DFT results

GaP (F-43m) with Se on 1.56% of the P sites (3.9×10²⁰ cm⁻³), periodic array of neutral dopants, at the undoped r2SCAN lattice / r²SCAN (remark: the same calculation in HSE06 missed its lab check) / optical effective mass change with SOC relative to the value without SOC (undoped host, rigid bands, equal electron count) 0.0 %
Si-doped InN (P63mc, 2.78% of In sites substituted, 8.9×10²⁰ cm⁻³), neutral dopants arranged periodically, cell fixed to the undoped r2SCAN cell / r²SCAN (remark: the same calculation in HSE06 missed its lab check) / optical effective mass change with SOC relative to the value without SOC (undoped host, rigid bands, equal electron count) 0.0 %
P63mc phase of InN incorporating 2.0×10²¹ Te atoms per cm³ in place of 6.25% of its N atoms, neutral dopants arranged periodically, cell fixed to the undoped r2SCAN cell / r²SCAN (remark: the same calculation in HSE06 missed its lab check) / optical effective mass change with SOC relative to the value without SOC (undoped host, rigid bands, equal electron count) 0.0 %
GaAlAs2 (P-4m2) with Mg on 3.12% of the Ga sites (3.4×10²⁰ cm⁻³), ordered alloy, periodic array of neutral dopants, at the undoped r2SCAN lattice / r²SCAN (remark: the same calculation in HSE06 missed its lab check) / spin-orbit correction to the optical mass of the rigid-band host at equal hole concentration 23 %